Simulation summary

Task: estimate the HSE06 result for an O vacancy near the interface of orthorhombic Hf0.5Zr0.5O2(100) on amorphous SiO2 (0.7 Å into the orthorhombic Hf0.5Zr0.5O2 from interface 1, at a site bonded to 1 Hf + 1 Zr) (remark: one site in one model; this method missed its lab check).
Answer: isotropic HFCC (91Zr) of the atom with the largest spin population, charge state +1 -210.6 MHz

Task: estimate the HSE06 result for an O vacancy near the interface of Hf0.5Zr0.5O2/SiO2 on the (001) surface of Si (0.9 Å into the amorphous Hf0.5Zr0.5O2 from interface 3, the second interface of SiO2 with Hf0.5Zr0.5O2, at a site bonded to 1 Si + 2 Zr) (remark: one site in one model; this method missed its lab check).
Answer: isotropic HFCC (91Zr) of the atom with the largest spin population, charge state -1 -102.3 MHz